Calculated properties

Calculations on a pair of neutral K and Y atoms in vacuum (lowest electronic state found) with scalar-relativistic r2SCAN yield an energy spacing of the two most stable electronic configurations identified at an interatomic distance of 0.25 Å of 0.02 eV, an energy spacing of the two most stable electronic configurations identified at an interatomic distance of 0.3 Å of 0.51 eV, an energy spacing of the two most stable electronic configurations identified at an interatomic distance of 0.35 Å of 0.01 eV, an energy spacing of the two most stable electronic configurations identified at an interatomic distance of 0.4 Å of 0.84 eV, an energy spacing of the two most stable electronic configurations identified at an interatomic distance of 0.45 Å of 0.84 eV and an energy spacing of the two most stable electronic configurations identified at an interatomic distance of 0.5 Å of 0.73 eV.

Calculations on a pair of neutral Os and Pt atoms in vacuum (lowest electronic state found) with scalar-relativistic r2SCAN yield an energy spacing of the two most stable electronic configurations identified at an interatomic distance of 0.5 Å of 0.27 eV, an energy spacing of the two most stable electronic configurations identified at an interatomic distance of 0.6 Å of 0.30 eV, an energy spacing of the two most stable electronic configurations identified at an interatomic distance of 0.7 Å of 0.03 eV, an energy spacing of the two most stable electronic configurations identified at an interatomic distance of 0.8 Å of 0.23 eV, an energy spacing of the two most stable electronic configurations identified at an interatomic distance of 0.9 Å of 0.28 eV and an energy spacing of the two most stable electronic configurations identified at an interatomic distance of 1 Å of 0.06 eV.

Calculations on an isolated pair of neutral Mn atoms (lowest electronic state found) with scalar-relativistic r2SCAN yield an energy spacing of the two most stable electronic configurations identified at an interatomic distance of 0.2 Å of 0.08 eV, an energy spacing of the two most stable electronic configurations identified at an interatomic distance of 0.25 Å of 0.84 eV, an energy spacing of the two most stable electronic configurations identified at an interatomic distance of 0.45 Å of 0.30 eV, an energy spacing of the two most stable electronic configurations identified at an interatomic distance of 0.6 Å of 0.91 eV, an energy spacing of the two most stable electronic configurations identified at an interatomic distance of 0.7 Å of 0.74 eV and an energy spacing of the two most stable electronic configurations identified at an interatomic distance of 0.8 Å of 0.09 eV.

Calculations on an isolated pair of neutral Ar and W atoms (lowest electronic state found) with scalar-relativistic r2SCAN yield an energy spacing of the two most stable electronic configurations identified at an interatomic distance of 0.3 Å of 0.73 eV, an energy spacing of the two most stable electronic configurations identified at an interatomic distance of 0.35 Å of 0.47 eV, an energy spacing of the two most stable electronic configurations identified at an interatomic distance of 0.5 Å of 0.99 eV, an energy spacing of the two most stable electronic configurations identified at an interatomic distance of 0.6 Å of 0.34 eV, an energy spacing of the two most stable electronic configurations identified at an interatomic distance of 0.7 Å of 0.14 eV and an energy spacing of the two most stable electronic configurations identified at an interatomic distance of 0.8 Å of 0.98 eV.

With scalar-relativistic r2SCAN, we obtain for a pair of neutral In atoms in vacuum (lowest electronic state found) an energy spacing of the two most stable electronic configurations identified at an interatomic distance of 0.5 Å of 0.80 eV, an energy spacing of the two most stable electronic configurations identified at an interatomic distance of 1.1 Å of 0.02 eV, an energy spacing of the two most stable electronic configurations identified at an interatomic distance of 1.2 Å of 0.17 eV, an energy spacing of the two most stable electronic configurations identified at an interatomic distance of 1.3 Å of 0.52 eV, an energy spacing of the two most stable electronic configurations identified at an interatomic distance of 1.4 Å of 0.97 eV and an energy spacing of the two most stable electronic configurations identified at an interatomic distance of 1.8 Å of 0.96 eV.

Calculations on a pair of neutral Sr atoms in vacuum (lowest electronic state found) with scalar-relativistic r2SCAN yield an energy spacing of the two most stable electronic configurations identified at an interatomic distance of 1.1 Å of 0.08 eV, an energy spacing of the two most stable electronic configurations identified at an interatomic distance of 1.2 Å of 0.57 eV, an energy spacing of the two most stable electronic configurations identified at an interatomic distance of 1.3 Å of 0.59 eV, an energy spacing of the two most stable electronic configurations identified at an interatomic distance of 1.4 Å of 0.27 eV, an energy spacing of the two most stable electronic configurations identified at an interatomic distance of 1.5 Å of 0.03 eV and an energy spacing of the two most stable electronic configurations identified at an interatomic distance of 1.6 Å of 0.01 eV.

Calculations on an isolated pair of neutral Sc and Ta atoms (lowest electronic state found) with scalar-relativistic r2SCAN yield an energy spacing of the two most stable electronic configurations identified at an interatomic distance of 1.6 Å of 0.51 eV, an energy spacing of the two most stable electronic configurations identified at an interatomic distance of 1.8 Å of 0.25 eV, an energy spacing of the two most stable electronic configurations identified at an interatomic distance of 2 Å of 0.48 eV and an energy spacing of the two most stable electronic configurations identified at an interatomic distance of 2.2 Å of 0.25 eV.

Calculations on an isolated pair of neutral He and Y atoms (lowest electronic state found) with scalar-relativistic r2SCAN yield an energy spacing of the two most stable electronic configurations identified at an interatomic distance of 0.3 Å of 0.10 eV, an energy spacing of the two most stable electronic configurations identified at an interatomic distance of 0.35 Å of 0.71 eV, an energy spacing of the two most stable electronic configurations identified at an interatomic distance of 0.4 Å of 0.89 eV, an energy spacing of the two most stable electronic configurations identified at an interatomic distance of 0.45 Å of 0.92 eV, an energy spacing of the two most stable electronic configurations identified at an interatomic distance of 0.5 Å of 0.84 eV and an energy spacing of the two most stable electronic configurations identified at an interatomic distance of 0.6 Å of 0.63 eV.

Calculations on an isolated pair of neutral Kr and Ba atoms (lowest electronic state found) with scalar-relativistic r2SCAN yield an energy spacing of the two most stable electronic configurations identified at an interatomic distance of 1.8 Å of 0.47 eV, an energy spacing of the two most stable electronic configurations identified at an interatomic distance of 2 Å of 0.58 eV, an energy spacing of the two most stable electronic configurations identified at an interatomic distance of 2.2 Å of 0.57 eV, an energy spacing of the two most stable electronic configurations identified at an interatomic distance of 2.4 Å of 0.53 eV, an energy spacing of the two most stable electronic configurations identified at an interatomic distance of 2.6 Å of 0.48 eV and an energy spacing of the two most stable electronic configurations identified at an interatomic distance of 2.8 Å of 0.45 eV.

Calculations on a pair of neutral Br and W atoms in vacuum (lowest electronic state found) with scalar-relativistic r2SCAN yield an energy spacing of the two most stable electronic configurations identified at an interatomic distance of 0.35 Å of 1 eV, an energy spacing of the two most stable electronic configurations identified at an interatomic distance of 0.5 Å of 0.21 eV, an energy spacing of the two most stable electronic configurations identified at an interatomic distance of 0.6 Å of 0.99 eV, an energy spacing of the two most stable electronic configurations identified at an interatomic distance of 0.7 Å of 0.92 eV, an energy spacing of the two most stable electronic configurations identified at an interatomic distance of 0.8 Å of 0.87 eV and an energy spacing of the two most stable electronic configurations identified at an interatomic distance of 0.9 Å of 0.94 eV.

Calculations on a pair of neutral Zr and Hg atoms in vacuum (lowest electronic state found) with scalar-relativistic r2SCAN yield an energy spacing of the two most stable electronic configurations identified at an interatomic distance of 2.6 Å of 0.27 eV and an energy spacing of the two most stable electronic configurations identified at an interatomic distance of 2.8 Å of 0.18 eV.

With scalar-relativistic r2SCAN, we obtain for an isolated pair of neutral Mg and P atoms (lowest electronic state found) an energy spacing of the two most stable electronic configurations identified at an interatomic distance of 0.4 Å of 0.03 eV, an energy spacing of the two most stable electronic configurations identified at an interatomic distance of 0.45 Å of 0.29 eV, an energy spacing of the two most stable electronic configurations identified at an interatomic distance of 1.4 Å of 0.61 eV, an energy spacing of the two most stable electronic configurations identified at an interatomic distance of 1.5 Å of 0.13 eV, an energy spacing of the two most stable electronic configurations identified at an interatomic distance of 1.6 Å of 0.31 eV and an energy spacing of the two most stable electronic configurations identified at an interatomic distance of 2 Å of 0.51 eV.

With scalar-relativistic r2SCAN, we obtain for a pair of neutral Ne and Lu atoms in vacuum (lowest electronic state found) an energy spacing of the two most stable electronic configurations identified at an interatomic distance of 2.2 Å of 0.05 eV, an energy spacing of the two most stable electronic configurations identified at an interatomic distance of 2.4 Å of 0.01 eV, an energy spacing of the two most stable electronic configurations identified at an interatomic distance of 2.6 Å of 0.04 eV, an energy spacing of the two most stable electronic configurations identified at an interatomic distance of 2.8 Å of 0.05 eV, an energy spacing of the two most stable electronic configurations identified at an interatomic distance of 3 Å of 0.04 eV and an energy spacing of the two most stable electronic configurations identified at an interatomic distance of 3.25 Å of 0.03 eV.

Calculations on a pair of neutral Pd and Pb atoms in vacuum (lowest electronic state found) with scalar-relativistic r2SCAN yield an energy spacing of the two most stable electronic configurations identified at an interatomic distance of 0.7 Å of 0.91 eV, an energy spacing of the two most stable electronic configurations identified at an interatomic distance of 0.8 Å of 0.98 eV, an energy spacing of the two most stable electronic configurations identified at an interatomic distance of 0.9 Å of 0.82 eV, an energy spacing of the two most stable electronic configurations identified at an interatomic distance of 1 Å of 0.75 eV, an energy spacing of the two most stable electronic configurations identified at an interatomic distance of 1.1 Å of 0.26 eV and an energy spacing of the two most stable electronic configurations identified at an interatomic distance of 1.2 Å of 0.81 eV.

With scalar-relativistic r2SCAN, we obtain for a pair of neutral V and Zr atoms in vacuum (lowest electronic state found) an energy spacing of the two most stable electronic configurations identified at an interatomic distance of 0.25 Å of 0.06 eV, an energy spacing of the two most stable electronic configurations identified at an interatomic distance of 0.3 Å of 0.73 eV, an energy spacing of the two most stable electronic configurations identified at an interatomic distance of 0.45 Å of 0.02 eV, an energy spacing of the two most stable electronic configurations identified at an interatomic distance of 1 Å of 0.15 eV, an energy spacing of the two most stable electronic configurations identified at an interatomic distance of 1.1 Å of 0.69 eV and an energy spacing of the two most stable electronic configurations identified at an interatomic distance of 1.4 Å of 0.53 eV.

Calculations on a pair of neutral He and Rh atoms in vacuum (lowest electronic state found) with scalar-relativistic r2SCAN yield an energy spacing of the two most stable electronic configurations identified at an interatomic distance of 1.6 Å of 0.23 eV, an energy spacing of the two most stable electronic configurations identified at an interatomic distance of 1.8 Å of 0.03 eV, an energy spacing of the two most stable electronic configurations identified at an interatomic distance of 2 Å of 0.16 eV, an energy spacing of the two most stable electronic configurations identified at an interatomic distance of 2.2 Å of 0.12 eV, an energy spacing of the two most stable electronic configurations identified at an interatomic distance of 2.4 Å of 0.07 eV and an energy spacing of the two most stable electronic configurations identified at an interatomic distance of 2.6 Å of 0.04 eV.

Calculations on a pair of neutral Al and Sr atoms in vacuum (lowest electronic state found) with scalar-relativistic r2SCAN yield an energy spacing of the two most stable electronic configurations identified at an interatomic distance of 0.6 Å of 0.37 eV, an energy spacing of the two most stable electronic configurations identified at an interatomic distance of 0.7 Å of 0.44 eV, an energy spacing of the two most stable electronic configurations identified at an interatomic distance of 0.8 Å of 0.20 eV, an energy spacing of the two most stable electronic configurations identified at an interatomic distance of 0.9 Å of 0.54 eV, an energy spacing of the two most stable electronic configurations identified at an interatomic distance of 1 Å of 0.47 eV and an energy spacing of the two most stable electronic configurations identified at an interatomic distance of 1.1 Å of 0.45 eV.

Calculations on a pair of neutral Cu and Lu atoms in vacuum (lowest electronic state found) with scalar-relativistic r2SCAN yield an energy spacing of the two most stable electronic configurations identified at an interatomic distance of 1 Å of 0.94 eV, an energy spacing of the two most stable electronic configurations identified at an interatomic distance of 1.1 Å of 0.84 eV, an energy spacing of the two most stable electronic configurations identified at an interatomic distance of 1.2 Å of 0.66 eV, an energy spacing of the two most stable electronic configurations identified at an interatomic distance of 1.3 Å of 0.46 eV, an energy spacing of the two most stable electronic configurations identified at an interatomic distance of 1.4 Å of 0.26 eV and an energy spacing of the two most stable electronic configurations identified at an interatomic distance of 1.5 Å of 0.06 eV.

Calculations on a pair of neutral Sc and Bi atoms in vacuum (lowest electronic state found) with scalar-relativistic r2SCAN yield an energy spacing of the two most stable electronic configurations identified at an interatomic distance of 2 Å of 0.34 eV, an energy spacing of the two most stable electronic configurations identified at an interatomic distance of 2.2 Å of 0.62 eV and an energy spacing of the two most stable electronic configurations identified at an interatomic distance of 2.4 Å of 0.46 eV.

With scalar-relativistic r2SCAN, we obtain for a pair of neutral K and Nb atoms in vacuum (lowest electronic state found) an energy spacing of the two most stable electronic configurations identified at an interatomic distance of 0.25 Å of 0.89 eV, an energy spacing of the two most stable electronic configurations identified at an interatomic distance of 0.3 Å of 0.04 eV, an energy spacing of the two most stable electronic configurations identified at an interatomic distance of 0.35 Å of 0.33 eV, an energy spacing of the two most stable electronic configurations identified at an interatomic distance of 0.4 Å of 0.62 eV, an energy spacing of the two most stable electronic configurations identified at an interatomic distance of 0.45 Å of 0.62 eV and an energy spacing of the two most stable electronic configurations identified at an interatomic distance of 0.5 Å of 0.89 eV.

With scalar-relativistic r2SCAN, we obtain for a pair of neutral B and Lu atoms in vacuum (lowest electronic state found) an energy spacing of the two most stable electronic configurations identified at an interatomic distance of 0.15 Å of 0.49 eV, an energy spacing of the two most stable electronic configurations identified at an interatomic distance of 0.2 Å of 0.01 eV, an energy spacing of the two most stable electronic configurations identified at an interatomic distance of 0.25 Å of 0.46 eV, an energy spacing of the two most stable electronic configurations identified at an interatomic distance of 0.3 Å of 0.12 eV, an energy spacing of the two most stable electronic configurations identified at an interatomic distance of 0.35 Å of 0.65 eV and an energy spacing of the two most stable electronic configurations identified at an interatomic distance of 1.4 Å of 0.96 eV.

With scalar-relativistic r2SCAN, we obtain for a pair of neutral S and Pd atoms in vacuum (lowest electronic state found) an energy spacing of the two most stable electronic configurations identified at an interatomic distance of 1.2 Å of 0.54 eV, an energy spacing of the two most stable electronic configurations identified at an interatomic distance of 1.3 Å of 0.78 eV, an energy spacing of the two most stable electronic configurations identified at an interatomic distance of 1.4 Å of 0.90 eV, an energy spacing of the two most stable electronic configurations identified at an interatomic distance of 1.5 Å of 0.92 eV, an energy spacing of the two most stable electronic configurations identified at an interatomic distance of 1.6 Å of 0.88 eV and an energy spacing of the two most stable electronic configurations identified at an interatomic distance of 1.8 Å of 0.72 eV.

With scalar-relativistic r2SCAN, we obtain for a pair of neutral F and Ni atoms in vacuum (lowest electronic state found) an energy spacing of the two most stable electronic configurations identified at an interatomic distance of 0.5 Å of 0.69 eV, an energy spacing of the two most stable electronic configurations identified at an interatomic distance of 0.6 Å of 0.07 eV, an energy spacing of the two most stable electronic configurations identified at an interatomic distance of 0.7 Å of 0.42 eV, an energy spacing of the two most stable electronic configurations identified at an interatomic distance of 0.8 Å of 0.24 eV, an energy spacing of the two most stable electronic configurations identified at an interatomic distance of 0.9 Å of 0.14 eV and an energy spacing of the two most stable electronic configurations identified at an interatomic distance of 1 Å of 0.40 eV.

With scalar-relativistic r2SCAN, we obtain for a pair of neutral B and Cl atoms in vacuum (lowest electronic state found) an energy spacing of the two most stable electronic configurations identified at an interatomic distance of 0.07 Å of 0.26 eV, an energy spacing of the two most stable electronic configurations identified at an interatomic distance of 0.1 Å of 0.54 eV, an energy spacing of the two most stable electronic configurations identified at an interatomic distance of 0.125 Å of 0.66 eV, an energy spacing of the two most stable electronic configurations identified at an interatomic distance of 0.15 Å of 0.62 eV, an energy spacing of the two most stable electronic configurations identified at an interatomic distance of 0.2 Å of 0.19 eV and an energy spacing of the two most stable electronic configurations identified at an interatomic distance of 0.8 Å of 0.66 eV.

With scalar-relativistic r2SCAN, we obtain for a pair of neutral Be and V atoms in vacuum (lowest electronic state found) an energy spacing of the two most stable electronic configurations identified at an interatomic distance of 0.15 Å of 0.82 eV, an energy spacing of the two most stable electronic configurations identified at an interatomic distance of 0.2 Å of 0.14 eV, an energy spacing of the two most stable electronic configurations identified at an interatomic distance of 0.25 Å of 0.04 eV, an energy spacing of the two most stable electronic configurations identified at an interatomic distance of 0.3 Å of 0.37 eV, an energy spacing of the two most stable electronic configurations identified at an interatomic distance of 0.35 Å of 0.94 eV and an energy spacing of the two most stable electronic configurations identified at an interatomic distance of 1.1 Å of 0.99 eV.

Calculations on a pair of neutral N and Na atoms in vacuum (lowest electronic state found) with scalar-relativistic r2SCAN yield an energy spacing of the two most stable electronic configurations identified at an interatomic distance of 2 Å of 0.23 eV.

Calculations on an isolated pair of neutral Sb and Xe atoms (lowest electronic state found) with scalar-relativistic r2SCAN yield an energy spacing of the two most stable electronic configurations identified at an interatomic distance of 0.35 Å of 0.10 eV, an energy spacing of the two most stable electronic configurations identified at an interatomic distance of 0.6 Å of 0.56 eV, an energy spacing of the two most stable electronic configurations identified at an interatomic distance of 0.8 Å of 0.01 eV, an energy spacing of the two most stable electronic configurations identified at an interatomic distance of 0.9 Å of 0.41 eV, an energy spacing of the two most stable electronic configurations identified at an interatomic distance of 1 Å of 0.79 eV and an energy spacing of the two most stable electronic configurations identified at an interatomic distance of 2.6 Å of 0.48 eV.

Calculations on a pair of neutral He and Zr atoms in vacuum (lowest electronic state found) with scalar-relativistic r2SCAN yield an energy spacing of the two most stable electronic configurations identified at an interatomic distance of 0.8 Å of 0.27 eV, an energy spacing of the two most stable electronic configurations identified at an interatomic distance of 0.9 Å of 0.21 eV, an energy spacing of the two most stable electronic configurations identified at an interatomic distance of 1 Å of 0.08 eV, an energy spacing of the two most stable electronic configurations identified at an interatomic distance of 1.1 Å of 0.06 eV, an energy spacing of the two most stable electronic configurations identified at an interatomic distance of 1.2 Å of 0.18 eV and an energy spacing of the two most stable electronic configurations identified at an interatomic distance of 1.3 Å of 0.29 eV.

Calculations on a pair of neutral Cd atoms in vacuum (lowest electronic state found) with scalar-relativistic r2SCAN yield an energy spacing of the two most stable electronic configurations identified at an interatomic distance of 1.4 Å of 0.59 eV, an energy spacing of the two most stable electronic configurations identified at an interatomic distance of 1.5 Å of 0.20 eV, an energy spacing of the two most stable electronic configurations identified at an interatomic distance of 1.6 Å of 0.13 eV, an energy spacing of the two most stable electronic configurations identified at an interatomic distance of 1.8 Å of 0.61 eV and an energy spacing of the two most stable electronic configurations identified at an interatomic distance of 2 Å of 0.98 eV.

With scalar-relativistic r2SCAN, we obtain for a pair of neutral Li and Xe atoms in vacuum (lowest electronic state found) an energy spacing of the two most stable electronic configurations identified at an interatomic distance of 0.1 Å of 0.07 eV, an energy spacing of the two most stable electronic configurations identified at an interatomic distance of 0.25 Å of 0.83 eV, an energy spacing of the two most stable electronic configurations identified at an interatomic distance of 0.3 Å of 0.95 eV, an energy spacing of the two most stable electronic configurations identified at an interatomic distance of 0.6 Å of 0.91 eV and an energy spacing of the two most stable electronic configurations identified at an interatomic distance of 0.7 Å of 0.91 eV.

With scalar-relativistic r2SCAN, we obtain for a pair of neutral S and Br atoms in vacuum (lowest electronic state found) an energy spacing of the two most stable electronic configurations identified at an interatomic distance of 0.2 Å of 0.98 eV, an energy spacing of the two most stable electronic configurations identified at an interatomic distance of 0.3 Å of 0.21 eV, an energy spacing of the two most stable electronic configurations identified at an interatomic distance of 0.4 Å of 0.21 eV, an energy spacing of the two most stable electronic configurations identified at an interatomic distance of 0.45 Å of 0.30 eV, an energy spacing of the two most stable electronic configurations identified at an interatomic distance of 0.5 Å of 0.08 eV and an energy spacing of the two most stable electronic configurations identified at an interatomic distance of 0.6 Å of 0.10 eV.

Calculations on an isolated pair of neutral Ru and Rh atoms (lowest electronic state found) with scalar-relativistic r2SCAN yield an energy spacing of the two most stable electronic configurations identified at an interatomic distance of 1.3 Å of 0.70 eV, an energy spacing of the two most stable electronic configurations identified at an interatomic distance of 1.4 Å of 0.73 eV, an energy spacing of the two most stable electronic configurations identified at an interatomic distance of 1.5 Å of 0.29 eV, an energy spacing of the two most stable electronic configurations identified at an interatomic distance of 1.6 Å of 0.21 eV, an energy spacing of the two most stable electronic configurations identified at an interatomic distance of 1.8 Å of 0.27 eV and an energy spacing of the two most stable electronic configurations identified at an interatomic distance of 2 Å of 0.13 eV.